Simulation summary

[HSE] stibnite (Sb2S3), Pd_Sb center, on the 4c site with 5 S neighbours at a mean 2.70 Å: q_max (stable charge states) = 1 e, lowest stable charge state = -3 e